First-principles data

Formula; Space group; Case; Theory; Remark; Result
PtCoO2; R-3m; (11-20) surface, 4.3 Å film; DFT (PBE); -; density of states within about 0.2 eV of the Fermi level 0.902 states/eV per atom
(100)-oriented Co2NiSi6 surface; #139; film thickness 3.8 Å; DFT (PBEsol); -; density of states within about 0.2 eV of the Fermi level 0.496 states/eV per atom
(11-20)-oriented HfVN2 surface; #187; film thickness 5.9 Å; DFT (r2SCAN); -; density of states within about 0.2 eV of the Fermi level 0.609 states/eV per atom
(001)-oriented iron monoboride surface; #63; film thickness 4.4 Å; DFT (PBE); -; "density of states within about 0.2 eV of the Fermi level 0.854 states/eV per atom; spin polarisation near the Fermi level -49.30 %; largest spin moment on one atom 1.681 μB"
Zr2TaC3; #164; -; DFT (r2SCAN); -; density of states within about 0.2 eV of the Fermi level 0.233 states/eV per atom
(001)-oriented cubic zirconium mononitride surface; -; film thickness 6.8 Å; WC; -; density of states within about 0.2 eV of the Fermi level 0.311 states/eV per atom
Sn3Ge2; P4/mbm; (100) surface, 8.0 Å film; DFT (r2SCAN); -; density of states within about 0.2 eV of the Fermi level 0.359 states/eV per atom
PtNiAl2; I4/mmm; (100) surface, 6.2 Å film; DFT (r2SCAN); -; density of states within about 0.2 eV of the Fermi level 0.394 states/eV per atom
HfWC; P3m1; (11-20) surface, 4.7 Å film; DFT (PBE); -; density of states within about 0.2 eV of the Fermi level 0.582 states/eV per atom
RuIrSi2; -; thin (110)-oriented layer, thickness ≈ 15 Å, Ni substituted for the outermost Ru; rev-vdW-DF2; -; density of states within about 0.2 eV of the Fermi level 0.518 states/eV per atom
LaPt2GeSi; P4/nmm; -; DFT (PBEsol); -; density of states within about 0.2 eV of the Fermi level 0.552 states/eV per atom
(101)-oriented HfTaO4 surface; #123; film thickness 11.5 Å; DFT (PBEsol); -; density of states within about 0.2 eV of the Fermi level 0.551 states/eV per atom
(110)-oriented AgSe surface; #216; film thickness 6.3 Å; DFT (PBE); -; density of states within about 0.2 eV of the Fermi level 1.387 states/eV per atom
(110)-oriented NaTl-type lithium aluminide surface; -; film thickness 6.7 Å; DFT (PBE); doubtful; density of states within about 0.2 eV of the Fermi level 0.258 states/eV per atom
W5Mo2; Fmmm; (100) surface, 7.9 Å film; DFT (r2SCAN); -; density of states within about 0.2 eV of the Fermi level 0.905 states/eV per atom
MnCo; P-6m2; (11-20) surface, 6.1 Å film; DFT (r2SCAN); doubtful; density of states within about 0.2 eV of the Fermi level 1.747 states/eV per atom